| Crystal | Symmetry | Method | net magnetization [μB/atom] |
|---|---|---|---|
| CdSiP2 (cadmium silicon phosphide) | I-42d, no. 122 | r2SCAN meta-GGA | 0.00 |
| MnTe (manganese telluride) | F-43m, no. 216 | r2SCAN meta-GGA | 0.00 |
| Ga2SiS | I-42d, no. 122 | r2SCAN meta-GGA | 0.00 |
| Ta2BaKO6 | P4/mmm, no. 123 | r2SCAN meta-GGA | 0.00 |
| Hf5Ge3 | P63/mcm, no. 193 | r²SCAN+rVV10 | 0.00 |
| Ga4HgAs4Se | R3m, no. 160 | HSE06 hybrid DFT | 0.00 |
| perite (BiPbO2Cl) | - | r2SCAN meta-GGA | 0.00 |
| rocksalt ytterbium phosphide | - | r2SCAN meta-GGA | 0.00 |